Computed values

W3GeSi2 (P4/mmm, tetragonal) by DFT (PBEsol) -> bulk modulus 237 GPa
Nb-Mo compound Nb5Mo3 (P4/mmm, tetragonal), P = 4.5 GPa by r2SCAN meta-GGA -> change in volume -2.035 %
scandium indium gallium nitride (Sc2In2GaN5) (R3m, rhombohedral) by mTASK (remark: doubtful) -> hole mass (harmonic mean over directions) 0.454 m_e
Au-Cd-In compound Au9CdIn2 (P-3m1, trigonal) by r2SCAN meta-GGA -> volume 18.3 Å³/atom